With r2SCAN meta-GGA, we obtain for the gallium-carbon pair (Ga_Si–C_Si) in α-quartz silica (P3₂21, No. 154) (charge -1, C1 symmetry, local vibrational mode: the 2nd highest of 5, in a phonon gap) (remark: its lab check passed, but had no case like this) a harmonic wavenumber ν̃ of 971 1/cm and an ω_harm (¹²C → ¹³C at the defect's C) of 958 1/cm.
Calculations on the reaction HfCp(NMe2)3 → Hf(C5H5)(NMe2)2* + NMe2* (HfCp(NMe2)3 = (cyclopentadienyl)tris(dimethylamido)hafnium) on W(110), with half a layer of O in threefold hollows (2×1) (1.13 nm² cell, gas at 10 Pa) with transition-state theory on r2SCAN+rVV10 (remark: this method missed its lab check on sticking probabilities; crowded by its periodic images; no saddle was found) yield a log10 of the forward turnover frequency in s⁻¹ at 250 °C, neglecting the reverse reaction of 4.1.
Calculations on the gas-phase reaction Al(CH2CHCH2)(N(CH3)2)2 → Al(N(CH3)2)2 + CH2CHCH2 with ωB97M(2)//PBE0-D3(BJ) (remark: not checked against measurements) yield an enthalpy of reaction at 298 K of 288.2 kJ/mol.
With transition-state theory on optB88-vdW//r2SCAN+rVV10, we obtain for the reaction O-H* + HfI4 → O-HfI3* + HI at a full inhibitor layer of (dimethylamino)trimethylsilane (bound by SiMe3(NMe2) + H* → SiC3H9* + C2H7N; 2.5 per nm²), less one molecule per cell, on OH-terminated amorphous HfO₂ (6.7 OH nm⁻²) (A = 1.19 nm², P = 10 Pa) (remark: not checked against measurements; a higher saddle may lie on the way; a lower path may exist; from a constrained structure, not a true saddle; one patch of a glass that a learned potential made; the rate leaves out the wait in a deeper state, so may be far too fast; the top may be a constrained point on the way into the layer; with estimated vibrations) an Arrhenius activation energy of the reaction from the adsorbed state at 250 °C of 0.67 eV, a log10 of the first-order rate constant for reaction of the adsorbed species, in s⁻¹, at 250 °C of 7.0, a log10 of the back-reaction rate constant in s⁻¹ at 250 °C of -1.2 and a log10 γ (γ = reaction probability per collision) at 250 °C of -0.8.
Calculations on a Zn atom (with a share of the trapped electrons; neighbours O at 1.99, 2.04 and 2.05 Å; nearest metal Zn at 2.37 Å; 2.03 Å from the defect) at interstitial H (charge -1; as a hydroxyl; nearest metals Zn at 2.0 Å, Zn at 2.2 Å, Zn at 2.6 Å, In at 2.6 Å and Zn at 2.7 Å) in amorphous In-Zn oxide (In:Zn = 1:3) with LAK on r2SCAN geometries (remark: such values missed their lab check; a learned potential made the glass; it may ionize in a larger cell; metals trap two of the electrons, and in HSE06 such forms are almost never as stable as charge +1) yield a ⁶⁷Zn quadrupole coupling C_Q (eQV_zz/h) of 18.2 MHz and a η_Q of 0.38.
Calculations on the phosphorus-nitrogen pair (P_Ge–N_Ge) in germanium-I (at the measured lattice, charge 0, atom: Ge with 1 N at 1.94 Å and 3 Ge at 2.45 to 2.53 Å, 1.9 Å from the defect) with HSE06 ΔSCF on r2SCAN geometries (remark: such values missed their lab check; one k-point can split like atoms by about 0.3 eV) yield a Ge 2p BE shift vs. pristine crystal of 0.47 eV.
With RPBE//r2SCAN+rVV10, we obtain for the etch step (*Si)2(*SiH)Si(NH2) + HF(g) + H2O(g) → (*Si)2(*SiH)SiF + H2O(g) + NH3(g) (HF replacing NH2, with H2O as the proton's relay) on Si(100)-(2×1), with one NH2 and one H on each dimer, and every NH2 on the same side of the row (1.18 nm² cell) (remark: not checked against measurements) a total adsorption energy of the two co-adsorbed reactants (negative for exothermic adsorption) of -0.59 eV, a ΣE(isolated products) − ΣE(isolated reactants) of -0.90 eV, a ΔE_rxn from isolated reactants to adsorbed products (before desorption) of -1.02 eV and an E(both gaseous products desorbed) − E(both adsorbed) of 0.12 eV.
With PBE0-D3(BJ)/SMD//B3LYP-D4, we obtain for the aqueous-phase conversion of H₃PO₄ and Sn(OH)₃(OSn(OH)₃) to Sn(OH)₃(OP(O)(OH)₂) and Sn(OH)₄ (non-ionized species at 1 mol·L⁻¹ in pure water, solvent not modeled explicitly) (remark: checked against only a few measurements) a change in Gibbs energy on reaction at 25 °C of -16.9 kJ/mol.